Simulation summary

Hf2InGa2 in P4/mbm, (221) surface / DFT (r2SCAN) / surface formation energy: 1.42 J/m²
Sr₃SnCl₈ (strontium tin chloride) in I4/mmm, #139, (101)-oriented surface / DFT (r2SCAN) / surface formation energy: 0.30 J/m²
La₂MgAl₇ intermetallic in P4̄m2, #115, (100)-oriented surface / DFT (r2SCAN) / surface formation energy: 0.98 J/m²
CrB-type ZrAl (041) in Cmcm, #63 / DFT (r2SCAN) / surface formation energy: 1.95 J/m²
Pd₂CuIn intermetallic in I4/mmm, #139, (213)-oriented surface / DFT (r2SCAN) / surface formation energy: 1.42 J/m²
TmCu₂Si₂ (thulium copper silicide) in I4/mmm, #139, (101)-oriented surface / DFT (r2SCAN) / surface formation energy: 1.73 J/m²
Re₃Fe intermetallic in I4/mmm, #139, (110)-oriented surface / DFT (r2SCAN) / surface formation energy: 3.29 J/m²
Ni₃(AsO₄)₂ (130) in Cmce, #64 / r2SCAN+U+rVV10 / surface formation energy: 1.44 J/m²